monoclinic Pt₂PdNiSi₄ (space group Pm), +0.75% equibiaxial strain in (001) | MACE-MPA-0 (machine-learned potential) | energy difference ΔE with respect to the unstrained lattice: 1.126 meV/atom | ⟨σ∥⟩ (tension positive): 1.649 GPa
tetragonal La₃Ti₂N₃O₄ (space group I4̄m2), -4.5% equibiaxial strain in (001) | GGA-PBE | energy difference ΔE with respect to the unstrained lattice: 54.28 meV/atom | ⟨σ∥⟩ (tension positive): -14.77 GPa
rhombohedral InAlO₃ (space group R32), uniaxially strained by +0.75% along [0001] | optB88-vdW | energy difference ΔE with respect to the unstrained lattice: 0.460 meV/atom | uniaxial stress (tension positive): 1.747 GPa
tetragonal KLaHf₂O₆ (space group I4̄2m), uniaxially strained by +3% along [001] | vdW-DF | energy difference ΔE with respect to the unstrained lattice: 9.069 meV/atom | uniaxial stress (tension positive): 6.415 GPa
rhombohedral Ga₅AlAs₆ (space group R3), +2.4% equibiaxial strain in (0001) | r²SCAN | energy difference ΔE with respect to the unstrained lattice: 13.67 meV/atom | ⟨σ∥⟩ (tension positive): 3.832 GPa
rutile TiO₂ (space group P4₂/mnm), uniaxially strained by +3% along [110] | GGA-PBEsol | energy difference ΔE with respect to the unstrained lattice: 10.66 meV/atom | uniaxial stress (tension positive): 11.06 GPa
tetragonal LaCuOSe (space group P4/nmm), uniaxially strained by -2% along [100] | GGA-PBEsol | energy difference ΔE with respect to the unstrained lattice: 3.218 meV/atom | uniaxial stress (tension positive): -2.848 GPa
trigonal Ge₂Ga₂Te₅ (space group P3̄m1), -2.4% equibiaxial strain in (0001) | rVV10 (remark: doubtful) | energy difference ΔE with respect to the unstrained lattice: 8.167 meV/atom
ZrSnSe₄, ultrathin sheet, both in-plane lattice constants changed by -1.5% | GGA-PBEsol | energy difference ΔE with respect to the unstrained lattice: 4.579 meV/atom | mean in-plane stress (σxx + σyy)/2 (negative in compression): -1.200 N/m
monoclinic ordered Mg₀.₅Zn₀.₅Al₂O₄ (space group Cm), +1.5% equibiaxial strain in (001) | GGA-PBE | energy difference ΔE with respect to the unstrained lattice: 3.436 meV/atom | ⟨σ∥⟩ (tension positive): 3.807 GPa
rhombohedral Ba₂LaSbO₆ (space group R3̄), under +0.75% shear between [11̄00] and [112̄0] | PET-OMAD-S (machine-learned potential) | energy difference ΔE with respect to the unstrained lattice: 0.123 meV/atom | σ_shear: 0.335 GPa
cubic Cs₂AgYCl₆ (space group Fm3̄m), +1% equibiaxial strain in (001) | GGA-PBEsol | energy difference ΔE with respect to the unstrained lattice: 0.633 meV/atom | ⟨σ∥⟩ (tension positive): 0.397 GPa
PbSnSbCl (space group R3m), +1% biaxial strain in the (0001) plane | GGA-PBEsol | energy difference ΔE with respect to the unstrained lattice: 1.016 meV/atom | ⟨σ∥⟩ (tension positive): 0.553 GPa
orthorhombic Hf₂ZrNbO₈ (space group Pmm2), uniaxial ε_[100] = +1.5%, ε⊥ = 0 | GGA-PBE | energy difference ΔE with respect to the unstrained lattice: 2.656 meV/atom | uniaxial stress (tension positive): 5.253 GPa
monoclinic Hf₃Ta₃BC₅ (space group Cm), +0.8% equibiaxial strain in (001) | PET-OMat-S (machine-learned potential) | energy difference ΔE with respect to the unstrained lattice: 2.567 meV/atom | ⟨σ∥⟩ (tension positive): 4.280 GPa
Hf3Ti4N7 (space group Immm), +3.6% shear strain between [100] and [010] | PET-OMat-S (machine-learned potential) | energy difference ΔE with respect to the unstrained lattice: 5.268 meV/atom | σ_shear: 4.536 GPa
orthorhombic Si₂GeO₆ (space group C222), -2.4% equibiaxial strain in (001) | SevenNet-0 (machine-learned potential) | energy difference ΔE with respect to the unstrained lattice: 6.293 meV/atom | ⟨σ∥⟩ (tension positive): -2.801 GPa
monoclinic ordered Hf₀.₅Zr₀.₅O₂ (space group Pc), uniaxial ε_[010] = +2%, ε⊥ = 0 | LDA | energy difference ΔE with respect to the unstrained lattice: 5.575 meV/atom | uniaxial stress (tension positive): 8.101 GPa
tetragonal perovskite BaTiO₃, uniaxially strained by -4.5% along [001] | GGA-PBE | energy difference ΔE with respect to the unstrained lattice: 6.399 meV/atom | uniaxial stress (tension positive): -3.605 GPa
rhombohedral GeSb₂S₄ (space group R3m), uniaxially strained by +0.5% along [0001] | r²SCAN+rVV10 | energy difference ΔE with respect to the unstrained lattice: 0.048 meV/atom | uniaxial stress (tension positive): 0.134 GPa
rhombohedral MgScAlO₄ (space group R3m), uniaxially strained by -0.8% along [112̄0] | rigid-ion Morse (force field) | energy difference ΔE with respect to the unstrained lattice: 0.365 meV/atom | uniaxial stress (tension positive): -1.401 GPa
skutterudite IrSb₃, uniaxial ε_[111] = +1.6%, ε⊥ = 0 | GGA-PBEsol | energy difference ΔE with respect to the unstrained lattice: 3.589 meV/atom | uniaxial stress (tension positive): 2.873 GPa
orthorhombic Cs₂Ni₃P₂I₂ (space group Fmm2), +1% biaxial (100) strain at constant perpendicular cell length | GGA-PBEsol | energy difference ΔE with respect to the unstrained lattice: 0.451 meV/atom | ⟨σ∥⟩ (tension positive): 0.322 GPa
cubic Hf₄C₃N (space group Pm3̄m), +0.8% equibiaxial strain in (001) | CHGNet 0.3.0 (machine-learned potential) | energy difference ΔE with respect to the unstrained lattice: 2.367 meV/atom | ⟨σ∥⟩ (tension positive): 3.320 GPa